| compound | theory | remark | result |
|---|---|---|---|
| yttrium adatom on iron (100) | RPBE | the same calculation in r2SCAN+rVV10 missed its lab check on barriers | minimum activation energy for surface diffusion by hopping 0.101 eV; adatom–surface atom exchange barrier, Eex 0.589 eV |
| a single Ti adatom on Rh(111) | PBEsol | the same calculation in r2SCAN+rVV10 missed its lab check on barriers | minimum activation energy for surface diffusion by hopping 0.313 eV |
| single Co adatom on Ir(111) with both in-plane lattice constants reduced by 1.5% | r2SCAN+rVV10 | not checked against measurements | minimum activation energy for surface diffusion by hopping 0.186 eV |
| single Al adatom on Mo(110) with both in-plane lattice constants reduced by 3% | PBEsol | not checked against measurements | minimum activation energy for surface diffusion by hopping 0.458 eV |
| cobalt adatom on zinc (0001) | RPBE | the same calculation in r2SCAN+rVV10 missed its lab check on barriers; the adatom is metastable, as it's lower once it enters or rearranges the surface; functionals disagree on its spin | minimum activation energy for surface diffusion by hopping 0.270 eV; adatom–surface atom exchange barrier, Eex 0.489 eV |
| isolated Ti adatom on an h-BN monolayer | r2SCAN+rVV10 | this method missed its lab check on barriers | minimum activation energy for surface diffusion by hopping 0.193 eV |
| a single Mn adatom on Ti(0001) under 3% of biaxial tension | PBEsol | not checked against measurements; a lower route may have been missed; functionals disagree on its spin | minimum activation energy for surface diffusion by hopping 0.281 eV |
| single Ni atom adsorbed on bare Si(100) in the p(2×2) asymmetric-dimer reconstruction | rev-vdW-DF2 | the same calculation in r2SCAN+rVV10 missed its lab check on barriers; the adatom is metastable, as it's lower once it enters or rearranges the surface; it may sink or react before it hops; it lies within the top layers, so is no ordinary adatom | minimum activation energy for surface diffusion by hopping 0.560 eV |
| adsorbed Mo monomer on a pseudomorphic Ag double layer on Pt(111) | r2SCAN+rVV10 | not checked against measurements; the slab's magnetism may be an artefact; the added element's arrangement is assumed | minimum activation energy for surface diffusion by hopping 0.019 eV |
| Co monomer on Cu(100) with a quarter of the first-layer atoms replaced by Pb | r2SCAN+rVV10 | not checked against measurements; the adatom is metastable, as it's lower once it enters or rearranges the surface; the added element's arrangement is assumed | minimum activation energy for surface diffusion by hopping 0.541 eV; adatom–surface atom exchange barrier, Eex 0.297 eV |
| Zr/TaC(100) (single adatom, bare surface) | r2SCAN+rVV10 | this method missed its lab check on barriers | minimum activation energy for surface diffusion by hopping 0.190 eV |
| a single Na adatom on bare θ-TaN(0001), ending in Ta | rev-vdW-DF2 | the same calculation in r2SCAN+rVV10 missed its lab check on barriers | minimum activation energy for surface diffusion by hopping 0.026 eV |
| single Ru adatom on graphene with its in-plane lattice constant expanded by 1.5% in both directions | r2SCAN+rVV10 | this method missed its lab check on barriers | minimum activation energy for surface diffusion by hopping 0.557 eV |
| palladium adatom on magnesium (0001) | PBEsol | the same calculation in r2SCAN+rVV10 missed its lab check on barriers | minimum activation energy for surface diffusion by hopping 0.112 eV |
| a single Y adatom on Ag(111) | RPBE | the same calculation in r2SCAN+rVV10 missed its lab check on barriers | minimum activation energy for surface diffusion by hopping 0.006 eV |
| carbon adatom on zirconium (0001) | RPBE | the same calculation in r2SCAN+rVV10 missed its lab check on barriers; the adatom is metastable, as it's lower once it enters or rearranges the surface; it may sink or react before it hops; the program warned about an electronic state; the slab's magnetism may be an artefact | minimum activation energy for surface diffusion by hopping 0.733 eV |
| a single Co adatom on Ta(110) under 3% of biaxial compression | r2SCAN+rVV10 | not checked against measurements; functionals disagree on its spin | minimum activation energy for surface diffusion by hopping 0.454 eV |
| a single Ga adatom on monolayer 1T-PtSe2 | r2SCAN+rVV10 | this method missed its lab check on barriers; may depend on the cell and k-mesh | minimum activation energy for surface diffusion by hopping 0.234 eV |
| titanium adatom on ruthenium (10-10) | RPBE | the same calculation in r2SCAN+rVV10 missed its lab check on barriers; the program warned about an electronic state; the slab's magnetism may be an artefact | minimum activation energy for surface diffusion by hopping 0.097 eV; hopping diffusion barrier E_hop along the next-easiest direction after the easiest 0.863 eV |
| a single Sb adatom on W(100) | PBEsol | the same calculation in r2SCAN+rVV10 missed its lab check on barriers | minimum activation energy for surface diffusion by hopping 1.236 eV; hopping diffusion barrier E_hop along the next-easiest direction after the easiest 1.465 eV |
| nickel adatom on gold (100) | r2SCAN+rVV10 | this method missed its lab check on barriers | minimum activation energy for surface diffusion by hopping 0.963 eV; adatom–surface atom exchange barrier, Eex 0.265 eV |
| isolated S adatom on the clean (001) surface of tetragonal β-Mo2N-type W2N | rev-vdW-DF2 | the same calculation in r2SCAN+rVV10 missed its lab check on barriers; the surface is metastable, as it has a lower form | minimum activation energy for surface diffusion by hopping 1.297 eV; hopping diffusion barrier E_hop along the next-easiest direction after the easiest 1.643 eV |
| carbon adatom on hafnium (0001) | RPBE | the same calculation in r2SCAN+rVV10 missed its lab check on barriers; the adatom is metastable, as it's lower once it enters or rearranges the surface; it may sink or react before it hops; the slab's magnetism may be an artefact | minimum activation energy for surface diffusion by hopping 0.995 eV |